DFT results

At the r2SCAN meta-GGA level, an O atom (bonded to 2 In and 1 Ga; 3.88 Å from the defect) at an O vacancy (charge 0; the missing O was bonded to 3 In and 1 Ga; nearest metals In at 1.7 Å, In at 2.2 Å, Ga at 2.2 Å, In at 2.3 Å and Ga at 3.5 Å) in InGaZnO4 (amorphous) (remark: such values missed their lab check; a learned potential made the glass; it may ionize in a larger cell) shows a quadrupole coupling C_Q of ¹⁷O of 4.83 MHz and a field-gradient asymmetry η of 0.18.